Hf4ZnInC2 (P-6m2) | r2SCAN | abs(C_Q) for In: 475 MHz | highest nuclear quadrupole resonance frequency of indium: 79.2 MHz | C-site V_zz: 0.24 ×10²¹ V/m² | η_Q(C): 0.00
BiF₈NaZn₂ (Cmmm) | r2SCAN | abs(C_Q) for Bi: 59.8 MHz | highest nuclear quadrupole resonance frequency of bismuth: 9.46 MHz | Zn-site V_zz: 3.87 ×10²¹ V/m² | η_Q(Zn): 0.51 | abs(C_Q) for Zn: 11.4 MHz | highest nuclear quadrupole resonance frequency of zinc: 3.27 MHz
BiKTe₃Zn (P2₁/m) | r2SCAN+rVV10 | abs(C_Q) for Bi: 67.8 MHz | highest nuclear quadrupole resonance frequency of bismuth: 11.0 MHz | Zn-site V_zz: -1.60 ×10²¹ V/m² | η_Q(Zn): 0.16 | abs(C_Q) for Zn: 4.71 MHz | highest nuclear quadrupole resonance frequency of zinc: 1.41 MHz
Ba₂MoO₄ (Immm) | r2SCAN+U | abs(C_Q) for Mo: 2.26 MHz | highest nuclear quadrupole resonance frequency of molybdenum: 0.606 MHz